Computed values

| Crystal | Functional | Result |
|---|---|---|
| Mo Σ5(310) GB with interstitial O (site 1), interstitial C (site 2) and substitutional S (compressed site) | r2SCAN (CP2K, on a learned potential's structure, mesh ang: 28, transmission mesh ang: 130) | RA product 1.662 fΩ m² |
| Co Σ5(210) grain boundary with B at interstitial site 1 | LDA (SIESTA, relaxed, single-ζ) | RA product 0.4965 fΩ m² |
| N migration along Si¹⁺–B_O–P (P on the Si³⁺ site) at the Si(001)/SiO<sub>2</sub> interface under +8.5% strain (model B, across site 31, ∠Si–O–Si = 167°) | PET-MAD (a learned potential) | E<sub>final</sub> − E<sub>initial</sub> for the jump -0.691 eV; energy barrier for the hop 2.44 eV |
| silicon contacted by amorphous Mo<sub>0.33</sub>Si<sub>0.67</sub> (sample 3) with Sn in place of Si at site 1 of plane 4 (4 neighboring Si atoms) | r2SCAN (VASP, relaxed, force limit: 0.01) | energy change on segregation from the bulk 0.259 eV; electron SBH shift -0.0582 eV; V<sub>doped</sub> − V<sub>undoped</sub> 6.60 Å³ |